First-principles data

We ran DFT-r2SCAN on the tantalum beryllium silicide Ta2BeSi (P2_1/m) and found that its theoretical density is 11.92 g cm⁻³, its formation energy with respect to competing phases is -61 meV atom⁻¹, its cohesion energy is 6.67 eV per atom and its density of states at the Fermi level is 0.20 per eV per atom.